{"compound": "clean p(2×2)-reconstructed Si(100) surface with asymmetric dimers", "system": "band of the symmetric C-H stretch of CH3 bonded to Si (3 modes per cell) at the reacting site after the step SiMe3(NMe2) → SiMe3* + NMe2*, computational cell 1.2 nm² in area", "method": "DFT (PBEsol)", "remark": "not checked against measurements; the product may have lower forms", "out-of-plane IR intensity per cell [km/mol]": 3.6}
{"compound": "OH-terminated amorphous SiO₂ (4.1 OH nm⁻²)", "system": "band of the antisymmetric Si-O stretch of O bonded to two Si (mixed with the bend of OH bonded to Si; one mode per cell) at the reacting site before the step O-H* + O-SiMe2(NMe2)* → (O)2SiMe2* + HNMe2 (earlier: SiMe2(NMe2)2 binds at O-H and loses NMe2 as HNMe2), computational cell 1.5 nm² in area", "method": "DFT (PBEsol)", "remark": "not checked against measurements; one small patch, and a learned potential made the glass; rough, from few k-points", "IR intensity per cell summed over both in-plane directions [km/mol]": 260}